First-principles data

Task: estimate the r2SCAN+rVV10 result for BaAg2SiSe4 (space group I222, No. 23).
Answer: density 5.61 g/cc, formation energy with respect to competing phases -13 meV atom⁻¹ and cohesive energy (E_coh) 3.94 eV atom⁻¹
In the lab, BaAg2SiSe4 (tetragonal, I-42m) shows a density of 5.631 g/cm³ (calculated from X-ray cell).

Task: estimate the r2SCAN+rVV10 result for Rb3AlP2 (space group Ibam, No. 72).
Answer: density 3.06 g/cc, formation energy with respect to competing phases 12 meV atom⁻¹ and cohesive energy (E_coh) 2.82 eV atom⁻¹

Task: estimate the r2SCAN+rVV10 result for β-mercury sulfide.
Answer: density 7.54 g/cc, formation energy with respect to competing phases 42 meV atom⁻¹ and cohesive energy (E_coh) 2.11 eV atom⁻¹
Measurements on it find a density of 7.7 g/cm³ (black, cubic, 298 K) and a cohesive energy of 95 kcal/mol (four-coordinate structure).

Q: What does r2SCAN+U give for iron aluminate (space group I4_1/amd, No. 141)?
A: The density is 4.26 g/cc and the formation energy with respect to competing phases is -7 meV atom⁻¹.
As measured, FeAl2O4 (hercynite, Fd-3m) has a density of 4.265 g/cm³ (X-ray density).

Q: What does r2SCAN give for IrBH (space group P4/nmm, No. 129)?
A: The density is 9.12 g/cc, the formation energy with respect to competing phases is 278 meV atom⁻¹, the cohesive energy (E_coh) is 5.11 eV atom⁻¹ and the density of states at the Fermi level is 0.41 per eV per atom.

Q: What does r2SCAN+rVV10 give for InPaO3 (space group R3m, No. 160)?
A: The density is 7.98 g/cc, the formation energy with respect to competing phases is 172 meV atom⁻¹ and the cohesive energy (E_coh) is 6.48 eV atom⁻¹.

Q: What does r2SCAN give for Co3Pt (space group Amm2)?
A: The density is 12.86 g/cc, the formation energy with respect to competing phases is 64 meV atom⁻¹, the cohesive energy (E_coh) is 5.02 eV atom⁻¹ and the density of states at the Fermi level is 0.73 per eV per atom.

Task: estimate the r2SCAN result for Sr5Ge3 (space group P4/ncc, No. 130).
Answer: density 4.14 g/cc, formation energy with respect to competing phases 7 meV atom⁻¹, cohesive energy (E_coh) 3.24 eV atom⁻¹ and density of states at the Fermi level 0.25 per eV per atom

Q: What does r2SCAN+rVV10 give for CuAsF6 (space group R-3)?
A: The density is 4.33 g/cc and the cohesive energy (E_coh) is 3.61 eV atom⁻¹.

Task: estimate the r2SCAN+rVV10 result for potassium lanthanum sulfide (space group R-3m, No. 166).
Answer: density 3.51 g/cc and cohesive energy (E_coh) 5.03 eV atom⁻¹

Task: estimate the r2SCAN+rVV10 result for ZrCl4 (space group P21212).
Answer: density 2.98 g/cc, formation energy with respect to competing phases 36 meV atom⁻¹ and cohesive energy (E_coh) 4.37 eV atom⁻¹
Measurements on ZrCl4 (P2/c) find a cohesive energy of 4.28 eV per atom (heats of formation). Measurements on ZrCl4 (phase not stated) find a density of 2.8 g/cm³ (monoclinic).

Task: estimate the r2SCAN result for TaNb2AuC2S (space group R3m, No. 160).
Answer: density 10.30 g/cc, cohesive energy (E_coh) 6.71 eV atom⁻¹ and density of states at the Fermi level 0.498 per eV per atom